At the HSE06 level, Ca$_{2}$CdZnSe$_{4}$ [Pmm2] shows a calculated band gap of 2.5 eV.

At the PBEsol+DMFT level, Fe2MnPt2Ni [P4mm] (remark: not the ground state) shows a calculated band gap of 0.0 eV.

At the TM level, NbAsP [P2/c] (2/2 superlattice) shows a calculated band gap of 0.0 eV.

At the r2SCANh level, SiGeO4 [I-4] (1 + 1 superlattice) shows a calculated band gap of 6.5 eV.

According to HSE06, YLuNb$_{2}$O$_{8}$ [C2] (1/1 superlattice) has a calculated band gap of 5.3 eV.

At the v2-sregTM level, Ti$_{2}$NbMo$_{3}$ [C2/m] shows a calculated band gap of 0.0 eV.

According to HSE03, rock-salt ZnS [Fm-3m] has a calculated band gap of 0.5 eV. In the lab, ZnS (phase not stated) shows a band gap of 3.8 eV (n-type).

At the rev-vdW-DF2 level, NbSeS [R3m] (1/1 superlattice) shows a calculated band gap of 0.0 eV.

According to PBEsol, Mn$_{4}$Fe$_{2}$Pb$_{3}$Ge$_{3}$ [Pmma] (2/2 superlattice) has a calculated band gap of 0.0 eV.

At the PBEsol level, CoCuAuNi$_{2}$ [Pmn2$_{1}$] (2/2 superlattice) shows a calculated band gap of 0.0 eV.

According to HSE06, Ti$_{2}$Ru$_{3}$BiSb [R3m] (2/2 superlattice) has a calculated band gap of 1.1 eV.

At the PBEsol level, VZnAlGa [Pmm2] (2 + 2 superlattice) shows a calculated band gap of 0.0 eV.

At the HSE06 level, hcp copper shows a calculated band gap of 0.0 eV. When Cu (phase not stated) is measured, the band gap is 0 eV (a metal, no gap).

At the PBEsol level, Pt$_{2}$Ge$_{2}$TeSe [P2$_{1}$] (2/2 superlattice) shows a calculated band gap of 0.2 eV.

According to HSE06, Ba$_{2}$CPNIBr [Pm] (2/2 superlattice) has a calculated band gap of 3.7 eV.

At the GW (G0W0 from r2SCAN) level, ordered Mg$_{0.5}$Hg$_{0.5}$S [I$\bar{4}$2d] shows a calculated band gap of 2.5 eV.

At the rev-vdW-DF2 level, ZrTiSe$_{2}$S$_{2}$ [P2/m] (2/2 superlattice) shows a calculated band gap of 0.0 eV.

At the HSE06 level, Cr3Mo3Si2 [R32] (1 + 1 superlattice) shows a calculated band gap of 0.0 eV.

At the v2-sregTM level, Ti4GeBCP [P-6m2] (2 + 2 superlattice) shows a calculated band gap of 0.0 eV.

At the MN15-L level, CsKAu2Cl8 [C2] (1 + 1 superlattice) shows a calculated band gap of 2.6 eV.

At the B3LYP level, Ga2Se2Te [I41md] shows a calculated band gap of 2.9 eV.

At the optB86b-vdW level, CaAuBi [P63mc] shows a calculated band gap of 0.0 eV.

At the HISS level, 3R-molybdenum(IV) sulfide [R3m] shows a calculated band gap of 1.5 eV.

According to HSE06, Sc2TaNbN4 [P3m1] (3 + 3 superlattice) has a calculated band gap of 0.4 eV.